Computed values

Compound & Symmetry & Method & Result \\
\hline
rhombohedral NiMoF6 & R-3 & r2SCAN+U & largest site-resolved magnetic moment 1.75 μ_B; saturation magnetisation μ_0M_s 0.00 T; energy of the lowest non-ferromagnetic order relative to the ferromagnetic state -27 meV per magnetic atom \\
monoclinic LiMn4O8 & Cm & r2SCAN+U & crystal density 4.31 g/cc; energy above the convex hull of competing phases 35 meV per atom \\